Computed values

Ti3Hg in #221 | DFT (PBEsol) | Fermi-level density of states 1.149 states/eV per atom
Ti6BSi2 in #189, sheared by +3% between the [1-100] and [0001] axes | r2SCAN meta-GGA | Fermi-level density of states 0.529 states/eV per atom | E_strained − E_unstrained 5.221 meV/atom | τ 3.828 GPa